crystal & symmetry & system & method & result \\
\hline
TiSnTaS$_{6}$ & R3 & (0001) in-plane biaxial strain of +1.6%, no out-of-plane cell relaxation & r2SCAN & density of states within about 0.2 eV of the Fermi energy 0.204 states/eV per atom \\
YPd$_{2}$Sn$_{2}$ & P4/nmm & - & PBEsol & density of states within about 0.2 eV of the Fermi energy 0.521 states/eV per atom \\
RuCo$_{2}$NiAl$_{2}$ & P3m1 & pressurized to 7.5 GPa & r2SCAN & density of states within about 0.2 eV of the Fermi energy 0.564 states/eV per atom; spin polarization P close to the Fermi level -31.65 %; max. atomic spin moment m$_{s}$ 1.164 Bohr magnetons \\
NaSn$_{2}$As$_{2}$ & R-3m & +1.5% uniaxial strain parallel to [1-100] & rev-vdW-DF2 & density of states within about 0.2 eV of the Fermi energy 0.322 states/eV per atom \\
IrCo$_{3}$Pt & R3m & - & r2SCAN & density of states within about 0.2 eV of the Fermi energy 0.894 states/eV per atom; spin polarization P close to the Fermi level -60.00 %; max. atomic spin moment m$_{s}$ 2.072 Bohr magnetons \\
PrRhNiGeSb & P4/nmm & - & PBEsol & density of states within about 0.2 eV of the Fermi energy 2.117 states/eV per atom; spin polarization P close to the Fermi level 75.37 %; max. atomic spin moment m$_{s}$ 1.921 Bohr magnetons \\
Ru2CoNiAl4 & P4mm & - & HSE06 & density of states within about 0.2 eV of the Fermi energy 0.268 states/eV per atom \\
Rh5Co & P-3m1 & +1% biaxial strain in the (0001) plane & HSE06 & density of states within about 0.2 eV of the Fermi energy 0.733 states/eV per atom; spin polarization P close to the Fermi level -11.57 %; max. atomic spin moment m$_{s}$ 2.332 Bohr magnetons \\